{"compound": "amorphous Si3N4 with surface densities of 4.3 NH2 and 4.3 NH per nm²", "system": "tetrakis(tert-butoxo)hafnium adsorbed, A = 2.33 nm² per cell", "method": "r2SCAN+rVV10", "remark": "one patch of a glass that a learned potential made; the slab has a lower form", "closest approach of the molecule's Hf to any surface N atom [angstrom]": 2.39, "closest approach of the molecule's O to any surface H atom [angstrom]": 1.94, "percentage elongation of the most stretched Hf-O bond of the adsorbate [%]": 8, "net QTAIM (Bader) charge of the adsorbed species [e]": -0.11}
{"compound": "polar o-ZrO2 (Pca21) with 12.5% Y on the cation sublattice in adjacent-site clusters and 3.12% compensating vacancies on the O sublattice", "system": "σ = 0, Zr28Y4O62 supercell", "method": "r2SCAN+rVV10", "remark": "the polar phase is strongly distorted", "Y effective coordination number": 6.6, "d_mean(Y), bond length [angstrom]": 2.273, "Zr effective coordination number": 6.5, "d_mean(Zr), bond length [angstrom]": 2.143, "O effective coordination number": 3.4, "d_mean(O), bond length [angstrom]": 2.155}
{"compound": "amorphous SiO2 surface bearing 4.1 OH groups per nm²", "system": "reaction Mo(CO)6 → Mo(CO)5* + CO at a full inhibitor layer of HCOOH (bound by HCOOH + OH* → CHO2* + H2O; 4.1 per nm²), A = 1.45 nm², P = 10 Pa", "method": "transition-state theory on optB88-vdW//r2SCAN+rVV10", "remark": "not checked against measurements; an unconfirmed saddle; one patch of a glass that a learned potential made; the separated products may be too high; the slab has a lower form; with estimated vibrations", "log10 of the site-normalized net reaction rate in s⁻¹ at 150 °C, with competing channels neglected": -9.0, "log10 of the site-normalized net reaction rate in s⁻¹ at 250 °C, with competing channels neglected": -7.2, "log10 of the site-normalized net reaction rate in s⁻¹ at 350 °C, with competing channels neglected": -6.0}
{"compound": "W substituting for Al at the Σ3 (111)[1-10] symmetric tilt grain boundary in NiAl with the CsCl structure", "system": "one segregated atom for every 0.57 nm² of boundary", "method": "r2SCAN", "remark": "not checked against measurements", "minimum segregation energy over all sites, relative to a substitutional site in bulk NiAl (negative if bound) [eV]": -0.71}
{"compound": "BCl3 on clean amorphous InGaZnO4", "system": "molecularly adsorbed at 0.86 per nm²", "method": "r2SCAN+rVV10", "remark": "partly dissociated, with a bond stretched by over 18%; one small patch, and a learned potential made the glass; at best metastable, as a reacted form is lower in r2SCAN+rVV10", "surface preparation energy (distortion to the adsorption geometry) [eV]": 1.02, "molecular deformation energy on adsorption [eV]": 2.29, "interaction energy of the strained adsorbate and surface in the distortion/interaction analysis [eV]": -5.65, "nonlocal dispersion component of E_ads [eV]": -0.40, "zero-point vibrational energy difference upon adsorption [eV]": 0.03, "harmonic wavenumber of the highest-frequency adsorbate mode [cm⁻¹]": 1105}
{"compound": "dissociation of an isolated SbF3 molecule into SbF2 and F⁻ upon capture of a free electron", "method": "B2GP-PLYP-D3(BJ)//ωB97X-D3(BJ)", "remark": "not checked against measurements", "thermochemical threshold at 0 K [eV]": 1.58}
{"compound": "product complex of the gas-phase ligand exchange Al(N(CH3)2)3 + BH3 → AlH(N(CH3)2)2 + BH2N(CH3)2", "system": "calculated as a singlet", "method": "ωB97X-D3(BJ)", "B–N distance (bond formed in the reaction) [angstrom]": 1.61, "Mayer bond index of the B-N bond that the reaction creates": 0.72}
{"compound": "gas-phase dissociative electron attachment e⁻ + Ga(acac)2 → Ga(acac)⁻ + acac", "system": "acac: acetylacetonato", "method": "r2SCAN-D4//ωB97X-D3(BJ)", "remark": "not checked against measurements", "thermochemical threshold at 0 K [eV]": 1.82}